MgScRhZn intermetallic (space group F-43m), (110) surface, 6.8 Å film / DFT-PBEsol / work function: 3.94 eV
NiIn6Bi2 intermetallic (space group P-62m), (10-10) surface, 6.9 Å film / r2SCAN+rVV10 / work function: 4.28 eV
Ge2LaPdSi(100) surface (space group I4mm), 11.1 Å film / r2SCAN+D3(BJ)-ATM / work function: 3.91 eV
SrAuIn (space group Pnma), (100) surface, 7.7 Å film / hybrid DFT (HSE06) / work function: 3.60 eV
barium ruthenium vanadium oxide (BaRuV2O8) (space group P-3m1), (10-10) surface, 9.5 Å film / DFT-PBEsol / work function: 4.36 eV
PtCu3 intermetallic (space group P6_3/mmc), (0001) surface, 6.3 Å film / BLYP (remark: doubtful) / work function: 4.85 eV
CN3Zr4(110) surface (space group P4/mmm), 4.6 Å film / DFT (LDA) / work function: 2.99 eV
tantalum aluminum silicide (Ta4AlSi) (space group I422), (100) surface, 12.4 Å film / hybrid DFT (HSE06) / work function: 3.71 eV
ScIrGa2 intermetallic (space group Cmcm), (110) surface, 11.5 Å film / DFT-PBEsol / work function: 3.59 eV
La2S2ScTe2(100) surface (space group I4/mmm), 9.5 Å film / DFT-PBEsol / work function: 3.33 eV
La3Ag4Sn2Ge2 (space group C2/m), (110) surface, 19.4 Å film / DFT (r2SCAN) / work function: 3.48 eV
Au5Ag6Cu intermetallic (space group Immm), (001) surface, 6.0 Å film / DFT (r2SCAN) / work function: 4.57 eV
ScPt3Ga3 intermetallic (space group R-3), (0001) surface, 11.7 Å film / DFT (LDA) / work function: 2.90 eV
Sr2Mg6Zn3 (space group P-62m), (10-10) surface, 7.4 Å film / HSE12s / work function: 3.20 eV
Co5NiGa6 intermetallic (space group Cmmm), (010) surface, 12.0 Å film / HISS (remark: doubtful) / work function: 4.63 eV
titanium telluride (Ti3Te4), slab model of the (110) surface, about 7 Å thick, with S for the outermost Te / TASK (remark: doubtful) / work function: 4.35 eV